With RPBE//r²SCAN+rVV10, we obtain for the etch step (*Si)2(*SiF)Si• + F2(g) → (*Si)2(*SiF)SiF + F(g) (the dangling bond taking F from F2) on F-terminated Si(100)-(2×1), one F per dimer atom (periodic surface cell, 1.18 nm² in area) (remark: r2SCAN+rVV10 missed its lab check on barriers; no saddle was found; other bonds change too; semilocal DFT tends to lower or remove radicals' barriers; the path was followed in a higher electronic state) an overall barrier (largest rise from any state to a later one, desorption included) of 3.32 eV.